Computed values

Ti3ReS8 (P-6m2), at 0.5 GPa by PBE+D3(BJ) → lattice constant a 3.271 Å, c-axis lattice parameter 22.99 Å, crystallographic density Dx 4.569 g/cm^3, mean NN distance 2.410 Å, mean Ti-site bond distance (CN = 6) 2.418 Å
fluorite-type CoSi2 (Fm-3m) by rVV10 → N(E) within ~0.2 eV of EF 0.359 states/eV per atom, average band velocity magnitude at EF 7.257 10⁵ m/s